First-principles data

We ran rev-vdW-DF2 on NbSn2Te3SSe2 in Cm (remark: doubtful: it includes the strain energy of another functional's geometry) and found that its mixing energy relative to NbSn2S4Se2 and NbSn2Te4Se2 in the C2/m structure is -23.25 meV/atom.
We ran DFT-r2SCAN on NbSn2Te2S2Se2 in #8 (remark: doubtful: it includes the strain energy of another functional's geometry) and found that its mixing energy relative to NbSn2S4Se2 and NbSn2Te4Se2 in the C2/m structure is -3.615 meV/atom.